- hexagonal ScRuIn (space group P-62m), (10-10) surface plane, 17.5 Å film: MS1 density of electronic states g(E) within roughly 0.2 eV on either side of the Fermi level 0.653 states/eV per atom
- skutterudite ThPt4Ge12, neutral interstitial thorium, 34-atom cell, from the pure elements: PET-OMat-S (machine-learned potential) E_f -0.2 eV
- triclinic AgBSe2 (space group P-1): r²SCAN+rVV10 calculated band gap 1.3 eV
- hexagonal Mn3Ga (space group P6_3/mmc), (10-10) surface plane, 8.8 Å film: GGA-PBEsol (remark: not the ground state; doubtful) average nearest-neighbor distance ⟨d_NN⟩ 2.463 angstrom, distance between the top and bottom atomic planes of the slab 7.527 angstrom, shortest interatomic distance 2.406 angstrom
- Nb2IrSi2 (space group P4/mbm), (100) surface, 6.1 Å film: HSE (remark: doubtful: it includes the strain energy of another functional's geometry) surface formation energy 2.5 J m⁻²
- tetragonal K2ZrCl4Br2 (space group I4/m): r²SCAN calculated band gap 3.7 eV
- ScI3, Ti substituting for Sc in a sheet, 1 in 8: r²SCAN E_vac − E_CBM 4.8 eV
- monoclinic Sr3Au9Ag2 (space group C2/m), nickel at the gold position (8-fold site), 1 in 18: r²SCAN substitution energy 0.8 eV
- L12 Pt3In (space group Pm-3m), W substituting for In, 1 in 8: AM05 (remark: doubtful: it includes the strain energy of another functional's geometry) substitution energy -0.5 eV
- monoclinic ordered Ge0.75Si0.25 (space group Cm), neutral silicon-on-germanium antisite (site 5 of 12), 64-atom cell: r²SCAN avg. 1NN radial relaxation around the defect (+ outward, − inward) -0.035 angstrom, maximum host-atom displacement Δr_max 0.043 angstrom
- Zr5Pb3Sn (space group P63/mcm), Al substituting for Sn, 1 in 4: LAK (remark: doubtful: it includes the strain energy of another functional's geometry) substitution energy -0.3 eV
- hexagonal TiNiSi (space group P-62m), (10-10) surface plane, 15.7 Å film: r²SCAN surface formation energy 2.8 J m⁻²
- Li2GeSO2 (space group Cc): PBEsol0 calculated band gap 3.2 eV
- monoclinic FeTa2O6 (space group C2/m): Hartree-Fock maximum site-projected spin moment 3.833 μ_B; vs experimental value: FeTa2O6 (P42/mnm): ordered moment = 4.08 μB (for Fe)
- tetragonal TiVGe (space group I4/mmm), (001) surface plane, 13.8 Å film: optB88-vdW (remark: doubtful: it includes the strain energy of another functional's geometry) surface formation energy 1.8 J m⁻²
- Lu2Au2In (space group P4/mbm), Cu substituting for Au, 1 in 12: r²SCAN+rVV10 substitution energy 1.1 eV
- trigonal Ga2BP3 (space group P3m1), (11-20) surface plane, 5.4 Å film: HSE calculated band gap 0.5 eV
- monoclinic HfGe3Si2N8 (space group C2/m), neutral hafnium-on-silicon antisite, 28-atom cell: HSE calculated widest band gap in the vicinity of the Fermi level 1.834 eV, calculated HOMO-LUMO gap 1.834 eV
- Hf2SiGeO8 (space group I-4m2): MS2 calculated band gap 5.4 eV
- Y6AsS5 (space group C2/m): r²SCAN density of electronic states g(E) within roughly 0.4 eV on either side of the Fermi level 0.397 states/eV per atom, G_Hill 51.63 GPa, polycrystalline Young's modulus (Hill) 131.2 GPa, VRH Poisson's ratio 0.271, polycrystalline longitudinal sound velocity 5.789 km/s, v_t (polycrystal) 3.246 km/s
- tetragonal Zr4NiBi2 (space group I4/mcm): MACE-MPA-0 (machine-learned potential) ΔE_f -0.4 eV atom⁻¹
- orthorhombic Lu2ZrO5 (space group Cmcm): SevenNet-l3i5 (machine-learned potential) bulk elastic modulus 150 GPa
- trigonal InYAl2N4 (space group P3m1), neutral vacant yttrium site, under +3% of biaxial strain in the (0001) plane (on the ordered crystal's own axes), 32-atom cell, from the pure elements: GGA-PBEsol E_f 9.3 eV
- Y2Rh3Si (space group P63/mmc): r²SCAN cell parameter a 5.536 angstrom, c 7.780 angstrom